Compound & Space group & Method & Result \\
\hline
monoclinic Zr$_{4}$C$_{3}$ & C2/m, No. 12 & r²SCAN & mean Bader charge on zirconium atoms 1.60 e; mean Bader charge on carbon atoms -2.14 e \\
rhombohedral CeY$_{3}$Ru$_{3}$ & R3m, No. 160 & r²SCAN & mean Bader charge on cerium atoms 0.87 e; mean Bader charge on yttrium atoms 1.44 e; mean Bader charge on ruthenium atoms -1.73 e \\
trigonal Li2UCl6 & P-31c, trigonal & r2SCAN+rVV10 & mean Bader charge on lithium atoms 0.91 e; mean Bader charge on uranium atoms 2.39 e; mean Bader charge on chlorine atoms -0.70 e \\
orthorhombic Cr$_{2}$MnIrN & Pmm2, No. 25 & r²SCAN & mean Bader charge on chromium atoms 1.09 e; mean Bader charge on manganese atoms 0.98 e; mean Bader charge on iridium atoms -1.52 e; mean Bader charge on nitrogen atoms -1.64 e \\
hexagonal Zr$_{6}$CrSn$_{2}$ & P$\bar{6}$2m, No. 189 & r²SCAN & mean Bader charge on zirconium atoms 0.91 e; mean Bader charge on chromium atoms -1.85 e; mean Bader charge on tin atoms -1.80 e \\
monoclinic WPt$_{8}$Zn$_{2}$ & C2/m, No. 12 & r²SCAN & mean Bader charge on tungsten atoms 1.46 e; mean Bader charge on platinum atoms -0.36 e; mean Bader charge on zinc atoms 0.71 e \\
cubic YNi$_{4}$Zn & F$\bar{4}$3m, No. 216 & r²SCAN & mean Bader charge on yttrium atoms 1.61 e; mean Bader charge on nickel atoms -0.43 e; mean Bader charge on zinc atoms 0.11 e \\
orthorhombic AgInBi & Immm, No. 71 & r2SCAN+rVV10 & mean Bader charge on silver atoms -0.32 e; mean Bader charge on indium atoms 0.27 e; mean Bader charge on bismuth atoms 0.05 e \\
monoclinic Y$_{2}$CoAlO$_{6}$ & P2$_{1}$/c, No. 14 & r2SCAN+U & mean Bader charge on yttrium atoms 2.24 e; mean Bader charge on cobalt atoms 1.51 e; mean Bader charge on aluminum atoms 2.59 e; mean Bader charge on oxygen atoms -1.43 e \\
Y5Ir3 & P63/mcm & r²SCAN & mean Bader charge on yttrium atoms 1.52 e; mean Bader charge on iridium atoms -2.53 e \\
orthorhombic YZr$_{5}$ & Amm2, No. 38 & r²SCAN & mean Bader charge on yttrium atoms 1.00 e; mean Bader charge on zirconium atoms -0.20 e \\
Rh4Sn5 & Fmmm & r²SCAN & mean Bader charge on rhodium atoms -0.66 e; mean Bader charge on tin atoms 0.53 e \\
Ca2Zr7O16 & R-3 & r²SCAN & mean Bader charge on calcium atoms 1.63 e; mean Bader charge on zirconium atoms 2.68 e; mean Bader charge on oxygen atoms -1.38 e \\
orthorhombic Ba(ClO$_{4}$)$_{2}$ & Fddd, No. 70 & r²SCAN & mean Bader charge on barium atoms 1.78 e; mean Bader charge on chlorine atoms 3.40 e; mean Bader charge on oxygen atoms -1.07 e \\
trigonal Ti$_{4}$SbAs$_{2}$P & P$\bar{3}$m1, No. 164 & r²SCAN & mean Bader charge on titanium atoms 1.43 e; mean Bader charge on antimony atoms -1.22 e; mean Bader charge on arsenic atoms -1.39 e; mean Bader charge on phosphorus atoms -1.71 e \\
trirutile LiFe$_{2}$F$_{6}$ & P4$_{2}$/mnm, No. 136 & r2SCAN+U & mean Bader charge on lithium atoms 0.92 e; mean Bader charge on iron atoms 1.91 e; mean Bader charge on fluorine atoms -0.79 e \\
orthorhombic RbKAgAs & Ama2, No. 40 & r2SCAN+rVV10 & mean Bader charge on rubidium atoms 0.71 e; mean Bader charge on potassium atoms 0.75 e; mean Bader charge on silver atoms -0.25 e; mean Bader charge on arsenic atoms -1.21 e \\
Cd2SnO4 & Pbam & r²SCAN & mean Bader charge on cadmium atoms 1.30 e; mean Bader charge on tin atoms 2.52 e; mean Bader charge on oxygen atoms -1.28 e \\
tetragonal HfCoPt$_{2}$ & I4/mmm, No. 139 & r²SCAN & mean Bader charge on hafnium atoms 1.86 e; mean Bader charge on cobalt atoms 0.18 e; mean Bader charge on platinum atoms -1.02 e \\
tetragonal WNi$_{12}$Al$_{3}$ & P4/mmm, No. 123 & r²SCAN & mean Bader charge on tungsten atoms 0.86 e; mean Bader charge on nickel atoms -0.57 e; mean Bader charge on aluminum atoms 2.01 e \\
orthorhombic MgIn$_{6}$Sn$_{5}$ & Cmmm, No. 65 & r²SCAN & mean Bader charge on magnesium atoms 1.41 e; mean Bader charge on indium atoms -0.05 e; mean Bader charge on tin atoms -0.23 e \\
tetragonal VMnAl & P4/nmm, No. 129 & r²SCAN & mean Bader charge on vanadium atoms 0.42 e; mean Bader charge on manganese atoms -0.71 e; mean Bader charge on aluminum atoms 0.28 e \\
tetragonal Ta$_{4}$Nb$_{4}$Pt & I4/mmm, No. 139 & r²SCAN & mean Bader charge on tantalum atoms 0.26 e; mean Bader charge on niobium atoms 0.18 e; mean Bader charge on platinum atoms -1.78 e \\
triclinic C$_{6}$H$_{4}$BaN$_{2}$O$_{5}$ & P$\bar{1}$, No. 2 & r2SCAN+rVV10 & mean Bader charge on barium atoms 1.70 e; mean Bader charge on carbon atoms 0.46 e; mean Bader charge on oxygen atoms -0.87 e; mean Bader charge on nitrogen atoms -0.22 e; mean Bader charge on hydrogen atoms 0.09 e \\